Se2Te (P43212, no. 96), biaxially strained by +2% in the (110) plane, cell otherwise fixed | PET-OMAD-S (machine-learned potential) | E_strained − E_unstrained: 4.841 meV atom⁻¹ | mean in-plane stress (negative in compression): 1.267 GPa
STaTe (R3m, no. 160) | r2SCAN+D3(BJ) | formation energy from the elements: -0.81 eV atom⁻¹
Ni4SiTb (Cmmm, no. 65), biaxially strained by +1% in the (001) plane, cell otherwise fixed | PBE | density of electronic states g(E) within roughly 0.2 eV on either side of the Fermi level: 1.419 states/eV per atom | spin polarization near EF: -56.92 % | largest local spin magnetic moment μ_spin: 5.786 μ_B | E_strained − E_unstrained: 2.704 meV atom⁻¹ | mean in-plane stress (negative in compression): 3.067 GPa
Ge2IrNi3Si2 (Pm, no. 6), (001) in-plane biaxial strain of +2% | r2SCAN+rVV10 | calculated energy gap: 0.00 eV